two-atom system of uncharged O and Xe in free space, lowest-lying electronic state obtained | scalar-relativistic r²SCAN | energy of the next electron configuration found above the lowest at 0.2 Å separation 0.06 eV | energy of the next electron configuration found above the lowest at 0.3 Å separation 0.57 eV | energy of the next electron configuration found above the lowest at 0.6 Å separation 0.62 eV | energy of the next electron configuration found above the lowest at 0.7 Å separation 0.89 eV | energy of the next electron configuration found above the lowest at 2 Å separation 0.67 eV | energy of the next electron configuration found above the lowest at 2.2 Å separation 0.43 eV
[Zn(C2H3N3)(H2O)5]²⁺(aq) ⇌ [Zn(C2H2N3)(H2O)5]⁺(aq) + H⁺(aq), ligand, in any protonation state: 1,2,4-triazole | ωB97M-V/SMD//B3LYP-D4 with no outer waters and a literature proton hydration energy (remark: this method missed its lab check; the method's mean absolute error on like measurements is 4.1 log units) | ionisation constant pKa at 25 °C 6.1 | standard reaction Gibbs energy at 25 °C 34.8 kJ mol⁻¹